According to r2SCAN meta-GGA, InPd$_5$ [Cmmm, #65] (+1.2% shear, axes [010] and [100]) has a theoretical band-gap energy of 0.00 eV. According to HSE06 hybrid DFT, Al2TaC2 [Immm] has an electronic DOS in a window of about ±0.2 eV centered on the Fermi energy of 0.246 states/eV per atom. At the AM05 level, Ni$_2$MnMo [I4/mmm, #139] shows a ΔE$_f$ of -0.05 eV/atom. At the AM05+U level, strontium iron niobate [I4/m, #87] (remark: not the ground state) shows a maximum local spin moment of 4.369 Bohr magnetons.